Calculated properties

Na2S (P63/mmc), at 4 GPa; PBE; mean electron effective mass 0.25 electron masses
Sc2V2GeSi (P4mm); PBEsol; density of states within about 0.2 eV of the Fermi level 0.974 states/eV per atom; spin polarisation near the Fermi level 3.14 %; largest spin moment on one atom 0.173 μB
EuPbSeTe (R3m, rhombohedral); SevenNet-0 (machine-learned potential); shear modulus (Hill average) 18.93 GPa; Young's modulus (Hill average) 48.89 GPa; elastic constant C11 60.85 GPa; elastic constant C12 22.88 GPa; elastic constant C13 31.02 GPa; elastic constant C33 59.79 GPa
GaAs (gallium arsenide) (P6_3mc, hexagonal), in the GaP lattice; r²SCAN; computed band gap 1.40 eV [measured: GaAs (phase not stated): band gap = 1.42 eV (approximate, undoped)]
SnHfSi2O8 (Pm, monoclinic), Pm atomic arrangement with 44% mixed pairs; LDA (remark: doubtful: it includes the strain energy of another functional's geometry); energy relative to the Pm order with 22% unlike pairs 0.013 meV/atom
ordered GeS0.5Te0.5 (Cm, monoclinic), -2% (100) biaxial strain; GLLB-SC; computed band gap 0.55 eV
ordered CdSe0.5Te0.5 (P3m1, trigonal); SevenNet-0 (machine-learned potential); volume 33.1 Å³ per atom
SnSi5 (C2/m, monoclinic), (100) plane strained biaxially by +3%, remaining dimensions unchanged; LDA (remark: doubtful); energy relative to the unstrained cell 23.40 meV/atom
HfSnGe2O8 (Cmm2, orthorhombic), -2.4% (010) biaxial strain; PBEsol; lattice constant a 6.343 Å; lattice constant b 6.589 Å; lattice constant c 5.977 Å; density 7.584 g/cm³; mean distance to the nearest neighbour 1.898 Å; shortest distance from O to its first shell of neighbours 1.851 Å
FeNiP2Br2 (Pm, monoclinic), P = 9 GPa; PBEsol; lattice constant a 5.024 Å; lattice constant b 3.303 Å; lattice constant c 5.521 Å; density 6.097 g/cm³; mean distance to the nearest neighbour 2.220 Å; shortest distance from Ni to its first shell of neighbours 2.161 Å
BaCl2 (barium chloride) (P-3m1, trigonal); HSE06@PBE; computed smallest direct gap 6.324 eV
SrCaO2 (R-3m), at 6 GPa; PBE; lattice constant a 3.476 Å; lattice constant c 17.09 Å; density 4.448 g/cm³; mean distance to the nearest neighbour 2.437 Å; shortest distance from Sr to its first shell of neighbours 2.511 Å; longest distance from Sr to its first shell of neighbours 2.511 Å
ordered Bi2S1.5Te1.5, 2D sheet, +2% in-plane uniaxial strain perpendicular to the shortest lattice vector; PBE (remark: doubtful); ionization potential 5.32 eV
WMoN2 (P-3m1); SevenNet-0 (machine-learned potential); formation energy -0.37 eV per atom
ordered Mg0.25Zn0.75Se (Pm-3m, cubic); PBE; formation energy -0.65 eV per atom
K2Au2Zr2PN3 (Fmm2, orthorhombic); PBEsol; computed smallest direct gap 0.423 eV
Ir2PtCoSi4 (Pm, monoclinic); LDA (remark: doubtful: it includes the strain energy of another functional's geometry); formation energy -0.72 eV per atom
MoWS3Se, 2D sheet; PBEsol (remark: doubtful); electron affinity 4.17 eV
B1 rubidium bromide; PBE+D3(BJ); computed band gap 4.43 eV [measured: band gap = 7.7 eV (single crystal)]
AsCl3 (R-3), at 1 GPa; optB88-vdW; volume 26.0 Å³ per atom
PbGe7 (Pmm2, orthorhombic); GFN1-xTB (tight binding); density of states within about 0.4 eV of the Fermi level 0.137 states/eV per atom; shear modulus (Hill average) 22.64 GPa; Young's modulus (Hill average) 60.56 GPa
MnHfF6 (Fm-3m); SevenNet-l3i5 (machine-learned potential); volume 17.7 Å³ per atom
NiCuSn (P3m1); SevenNet-0 (machine-learned potential) (remark: without LO-TO splitting); highest zone-center phonon frequency 226 cm⁻¹
ordered MoTe0.5S1.5 (Cm, monoclinic); optB88-vdW; hole mass (harmonic mean over directions) 0.939 m_e